Computed values

gas-phase ligand-exchange reaction W(CH₃)Cl₄ + Al(CH₃)₃ → W(CH₃)₂Cl₃ + Al(CH₃)₂Cl by ωB97X-D3(BJ) -> W–C internuclear separation for the new bond in the first-listed product 2.10 Å, Mayer bond order between the newly bonded W and C atoms in the first product 1.09, Hirshfeld charge of W in the first product 0.54 e, length of the new aluminum–chlorine bond in the second reaction product 2.11 Å, Al-Cl Mayer BO (bond formed, product 2) 1.14, Hirshfeld atomic charge of Al in the second reaction product 0.58 e